DFT results

gaseous Si(vinyl)4, name: tetravinylsilane by ωB97M-V//ωB97X-D3(BJ) -> ΔE<sub>relax</sub> (cation, neutral geometry → rearranged cation geometry) -2.13 eV
reaction Ni(iPr-amd)2* → Ni(CH3CH(CH3)NC(CH2)NCH(CH3)CH3)(iPr-amd)* + H* on Ni/Si-terminated NiSi(111), iPr-amd: N,N'-diisopropylacetamidinate by rev-vdW-DF2 (remark: this method missed its lab check) -> forward barrier E<sub>a</sub>,fwd, referenced to the adsorbed reactant 1.15 eV, energy of the activated complex relative to the reactant in the gas phase -2.42 eV